Calculated properties

| Compound | Symmetry | Case | Functional | Remark | Result |
|---|---|---|---|---|---|
| beta-silicon carbide | - | Mn-for-Si substitution, 3C polytype, charge 0, spin 3/2, about Cs symmetry, nucleus: C with 3 Si at 1.87 to 1.89 Å and 1 Mn at 1.97 Å, 1.97 Å from the atom with the most spin, mean of 2 alike | DD-PBE0 on HSE06 geometries | - | isotropic ¹³C hyperfine coupling constant -17.8 MHz; axial component b of the carbon-13 hyperfine tensor (A∥ = a + 2b) -3.50 MHz; local spin population from Voronoi analysis -0.123 electrons |
| inward diffusion of P at the Al/Ir-terminated IrAl(110) surface | - | 2.0 P atoms/nm², from its most stable site on the surface to that 2.15 to 4.3 Å deep | rev-vdW-DF2 | not checked against measurements; a whole plane shifted sideways, so it may depend on the slab's size; a lower route may have been missed; the saddle leads to a state with a displaced host atom | overall activation barrier Ea (not ZPE-corrected) 5.97 eV |
| gaseous CClBrI | - | name: bromochloroiodomethyl radical | G0W0@ωB97X-D3(BJ)//ωB97X-D3(BJ) | not checked against measurements | ionization energy of occupied level 13, counted from the highest, degenerate levels grouped 22.6 eV; ionization energy of occupied level 14, counted from the highest, degenerate levels grouped 25.3 eV; ionization energy of occupied level 15, counted from the highest, degenerate levels grouped 27.7 eV |
| O vacancy near the SiO₂/Si₀.₇₅Ge₀.₂₅(001) interface, Si₀.₇₅Ge₀.₂₅ coherently strained to Si | - | 0.9 Å into the Si0.75Ge0.25 from interface 1, total charge 0, reaction: Si-Si + H2O → Si-OH + H-Si | r²SCAN | one path at one site in one model; the bonds that change differ from those named; the reactants have a lower arrangement; not checked against measurements | activation energy of the forward reaction 0.35 eV; ΔE = E_final − E_initial -1.15 eV |
| amorphous-phase As₂Se₃ | - | reaction As-As + HCl → As-Cl + H-As of one molecule with one As-As bond, at one 2.53 Å bond picked for a low product, with the attacked As bonded to 2 Se and 1 As, and the leaving As to 1 Se and 2 As at angles of 85° and 95° to the bond, with the molecule beside it, before it reacts | r²SCAN+rVV10 | a learned potential made the glass | q_Bader(attacked As) 0.38 e; leaving As Bader charge 0.21 e; Bader charge on the Cl atom of the molecule -0.41 e; Bader effective charge of the H atom that undergoes transfer 0.31 e |
| hydroxylated m-ZrO₂(001) with 7.5 bridging OH/nm² | - | band of the O-H stretch of hydrogen-bonded OH bonded to two Zr (3 modes per cell) at the reacting site before the step O-H* + SiMe3(NMe2) → O-SiMe3* + HNMe2, 1.1 nm² cell | rev-vdW-DF2 | not checked against measurements | IIR per cell (E ⊥ surface) 11 km/mol |
| O vacancy near the interface of a Hf₀.₅Zr₀.₅O₂ and SiO₂ bilayer on Si(001), Hf₀.₅Zr₀.₅O₂ outermost | - | 1.1 Å into the amorphous Hf0.5Zr0.5O2 from interface 2, the first interface of SiO2 with Hf0.5Zr0.5O2, at a site bonded to 1 Hf + 2 Zr | TASK | one site in one model; a metastable level in HSE06; not converged with the cell's size; a lower structure may be missing; the same calculation in HSE06 missed its lab check | (+2/+1) charge transition level above the Si VBM 0.88 eV |
| gaseous CH3CF2CH3 | - | name: 2,2-difluoropropane | binary-encounter-Bethe (BEB) theory on G0W0 levels//ωB97X-D3(BJ) | not checked against measurements | electron-impact ionisation rate coefficient for Maxwellian electrons at kT = 2 eV 4.9e-17 m³/s; electron-impact ionisation rate coefficient for Maxwellian electrons at kT = 3 eV 6.9e-16 m³/s; electron-impact ionisation rate coefficient for Maxwellian electrons at kT = 5 eV 6.8e-15 m³/s; electron-impact ionisation rate coefficient for Maxwellian electrons at kT = 10 eV 4.9e-14 m³/s |
| a Si dangling bond (backed by two Ge and one O) near the interface of HfO2/SiO2 on Si0.75Ge0.25(001) strained to Si | - | 0.4 Å into the Si0.75Ge0.25 from interface 4, the lower (001) face of Si0.75Ge0.25 against SiO2, total charge +1, reaction: Si-H → H in one of that atom's back bonds | r²SCAN + harmonic transition-state theory | one path at one site in one model; a carrier stays in the bands, so the reacting atoms have another charge; only H's modes are counted; no tunnelling; the same calculation in HSE06 missed its lab check | forward H/D kinetic isotope effect at 125 °C 1.8; forward H/D kinetic isotope effect at 400 °C 1.6 |
| (101) surface of α-cristobalite SiO₂ with 4.9 Q³ silanols per nm² | - | reaction O-H* + BF3 → O-BF2* + HF (first ligand exchange), 1.63 nm² cell | r²SCAN+rVV10 | - | ZPE correction to the activation energy relative to the adsorbed state -0.03 eV; zero-point energy of the transition state relative to that of the isolated reactants 0.03 eV; zero-point energy correction to the adsorption energy before reaction 0.05 eV; zero-point energy correction to the reaction energy (separated reactants to separated products) -0.07 eV |
| polar orthorhombic (Pca21) ZrO2 with Sc on 6.25% of the cation sites and H on 3.12% of the anion sites | - | stress-free, one quasi-random Zr30Sc2O62H2 cell, uniform polarization reversal with oxygen crossing the cation planes, through Pbcm | HSE06 on r²SCAN+rVV10 geometries | not checked against measurements | switching barrier Eb 154.7 meV per formula unit |
| O_i in low-density a-InGaZnO₄ (ρ = 5.53 g/cm³) | - | at a site where it rests at charge 0 as a peroxide ion, with O bonded to Ga at 1.94 Å, In at 2.19 Å, and O bonded to Ga at 2.02 Å, In at 2.14 Å | r²SCAN | a learned potential made the glass; not checked against measurements, and a related check on crystals missed; the RPA puts such levels lower in energy; one site in one model | (0/2-) charge transition level below the CBM 0.96 eV |
| In-Ga-Zn oxide (amorphous, 4:1:1 metal atomic ratio) | - | In atom (bonded to 6 O at 2.10 to 2.28 Å), defect-free, quenched sample 5 | r²SCAN | such values missed their lab check, which had only other elements; a learned potential made the glass | ¹¹⁵In quadrupolar coupling constant C_Q -204 MHz; asymmetry parameter η of the electric field gradient tensor 0.61 |
| galena (PbS) | Fm-3m | Sn on S's site | DD-RSH-CAM | spin-orbit coupling matters here, and is left out; a charge may not be stable; a lower state may be missing; this method missed its lab check | (4+/2-) charge transition level above the VBM 0.26 eV; (4+/2-) charge transition level below the CBM 0.32 eV |
| [FeBr₂(H₂O)₄]⁺ dissolved in water | - | octahedral, sextet | ωB97M-V/SMD//B3LYP-D4 with 12 explicit outer waters | - | summed IAO partial charge of the outer waters 0.55 e |
| a-GaZnO (Ga:Zn = 2:1) | - | O atom (bonded to 2 Ga and 2 Zn; to 1 Ga and 2 Zn without the defect; 2.75 Å from the defect) at interstitial H (charge -1; as H on metal; nearest metals Ga at 1.6 Å, Zn at 1.8 Å, Ga at 3.0 Å, Ga at 3.1 Å and Ga at 3.2 Å) | r²SCAN | such values missed their lab check; a learned potential made the glass; usually not the lowest form at this charge; includes a lasting rearrangement of the glass; the sign means little, as η is near 1 | nuclear quadrupole coupling constant C_Q of ¹⁷O 2.33 MHz; asymmetry parameter η of the electric field gradient tensor 0.93 |
| isolated Au adatom on graphene under 1.5% biaxial tensile strain | - | - | rev-vdW-DF2 | the same calculation in r2SCAN+rVV10 missed its lab check on metal adatoms | energy of adsorption from the free atom (negative for stable adsorption) -0.405 eV |
| Rh substituting for one Pt atom at a depth of 1.0 Å in Si-terminated PtSi(011) | - | axes b < a < c | RPBE on rescaled rev-vdW-DF2 geometries | the same calculation in rev-vdW-DF2 missed its lab check on pure metals | E_f(Rh_Pt) with respect to solid Rh and Pt -0.26 eV; E_segr from a like site at 4.0 Å depth to this site (negative if exothermic) 0.26 eV |
| OH/H-terminated GaN(101̄0) (one OH on each top-layer Ga, one H on each top-layer N) | - | surface O atom (bonded to H and Ga, and to Hf of the adsorbate; donating an H bond to O; level with the adsorbate-free surface's top heavy atom) beside reacted Hf(NMe2)4 (split into C6H18HfN3 (on O) and C2H7N (with H from the slab, with no bond to the surface)), coverage 1.01 per nm² | r²SCAN on r²SCAN+rVV10 geometries | other products may be lower | net Bader charge of the oxygen atom in the ground state -1.33 e; O Bader charge (core-hole state, incl. hole charge) -0.84 e |
| missing O atom with H added, near the boundary of amorphous HfO₂ on amorphous Al₂O₃ | - | 1.9 Å into the amorphous HfO2 from interface 1 | HISS | one site in one model; the defect moves or rebonds away from this site; a lower structure may be missing; the passivant doesn't stay bonded at the defect; a nearby site is lower; a lower state of another sort isn't counted; includes a wider rearrangement of the stack; not checked against measurements | H binding energy with EF at the valence band edge of a-HfO₂ (free-atom reference, positive = bound) 4.48 eV; binding energy of H relative to a free H atom (positive if bound), Fermi level at midgap of amorphous HfO₂ 1.30 eV |
| bare InAs(110) | - | etch step *AsH2 + *AsH → *As + AsH3(g) (AsH3 forming from AsH2 and a neighbouring AsH; once the site has reacted with 3 HBr), 1.57 nm² cell | ωB97M-V//r²SCAN+rVV10 | not checked against measurements; the initial surface may have a lower form | overall reaction energy to the desorbed products 0.81 eV; reaction energy with the adsorbed products as the final state 0.90 eV |
| amorphous Ta₂N with one added Pd atom | - | relaxed from the largest voids, mean over sites | RPBE on r²SCAN geometries | not checked against measurements; a learned potential made the glass; the glass settled further at some sites | dissolution energy relative to bulk Pd -0.35 eV |
| (111) surface of iridium with 25% of its fcc hollows occupied by oxygen in a 2×2 superstructure | - | N atom (in C10H28N5Ta; bonded to 2 C and Ta; N-C 1.45 to 1.46 Å, N-Ta 2.01 Å; one of 3 alike) of reacted Ta(NMe2)5 (split into C10H28N5Ta (on Ir and O) and 2 × H (on Ir)), coverage 0.98 per nm² | PBEsol ΔSCF on r²SCAN+rVV10 geometries | not checked against measurements; other products may be lower | core-level N 1s binding-energy shift (relative to N bonded to 2 C and Ta in gaseous Ta(NMe2)5, a mean over 5 such atoms, after adding the adsorbate-free surface's work function) 0.63 eV |
| Co segregant at the N-terminated Rh(111)/WC-type TaN(0001) coincidence interface | - | one solute atom per 1.00 nm², matched at 16:13 surface cells, rotated by 13.9°, TaN strained by 1.5% and 1.5% | r²SCAN | not checked against measurements; an idealized interface, with no sites tried inside the TaN; the host has moments that may be an artifact; the fracture surfaces are metastable | E_seg,FS (solute, bulk Rh substitutional site to TaN fracture surface, negative if bound) -0.25 eV |
| reaction Si2Cl6* → 2 SiCl3* on Si-terminated IrSi(011) (axes b < a < c) precovered with 2.5 CH2CHCH2 per nm² | - | 1.57 nm² cell | harmonic transition-state theory on RPBE//rev-vdW-DF2 | the barrier may be too high, as the path starts above the reactants' lowest state; the barrier may be too low, as DFT didn't follow the whole path; may be too fast, as any rise to the separated fragments isn't counted; the reactant is unbound in this method, so this means little | log10 of the forward rate constant in s⁻¹ at 200 °C -19.6; log10 of the forward rate constant in s⁻¹ at 300 °C -13.6; log10 of the forward rate constant in s⁻¹ at 400 °C -9.4 |
| tantalum atom replacing selenium in a free-standing 2H-WSe₂ monolayer | - | - | HSE | not checked against measurements | formation energy, neutral charge state, elemental references bcc Ta and solid Se 5.02 eV |
| rutile tin dioxide | P4₂/mnm, No. 136 | Zn-for-Sn substitution, charge -1, spin 1/2, about Cs symmetry, nucleus: Sn with 6 O at 2.02 to 2.09 Å, 4.82 Å from the atom with the most spin, mean of 2 alike | PBEsol on HSE06 geometries | - | local spin population from Voronoi analysis -0.001 electrons |
| a single H adatom on bare AlN(10-10) | - | - | GGA-PBEsol | the same calculation in r2SCAN+rVV10 missed its lab check on barriers | Ed (hopping, easiest direction) 1.547 eV; adatom migration barrier for hopping in the second most favorable direction 1.762 eV |
| a-GaZnO (Ga:Zn = 1:5) | - | Zn atom (bonded to 4 O at 1.92 to 1.98 Å), defect-free, quenched sample 4 | HSE06 on r²SCAN geometries | such values missed their lab check; a learned potential made the glass | C_Q(⁶⁷Zn) -8.7 MHz |
| amorphous Al₂O₃ sandwiched between Mo(110) electrodes with 6.2 additional O atoms/nm² | - | Al atom (bonded to 3 O at 1.72 to 1.77 Å and 1 C at 1.89 Å; bonded to the added C; 2.8 Å into the amorphous Al2O3 from the electrode's outer plane) at C on O's site (0.9 Å outside the electrode's outer plane) in a stack | r²SCAN | one small model of the interface; the stack has a lower, rebuilt form; includes a wider rearrangement of the stack; atoms move off their sites | ground-state net Bader charge on the aluminum atom 2.53 e; occupancy gain of the atom carrying the core hole (states within about ±1 eV of EF) 0.01 |
| ordered Hf₀.₅Zr₀.₅O₂ | Pc, No. 7 | W–vacancy defect pair (W_Hf–V_O), polar orthorhombic phase, Hf and Zr in alternate (001) planes, charge -1, spin 1/2, on the O site with 1 Hf and 2 Zr at a mean 2.11 Å, about C1 symmetry, nucleus: Zr with 6 O at 2.15 to 2.40 Å and 1 W at 2.81 Å, 2.81 Å from the atom with the most spin | DD-PBE0 on HSE06 geometries | hardly checked against measurements for such a metal; this charge is never the stable one; the ground state is unsure; the isotropic part lacks core polarization | b(⁹¹Zr) (axial hf coupling, A∥ = a + 2b) 1.73 MHz |
| zircon (ZrSiO₄) | - | Au in an interstitial position | r²SCAN with HSE06 band edges | a lower state may be missing; spin-orbit coupling matters here, and is left out; less sure for a partly filled d or f shell; the carriers may be the host's own; the host's gap may be too narrow | (2+/+) charge transition level above the VBM 1.69 eV; (2+/+) charge transition level below the CBM 4.75 eV |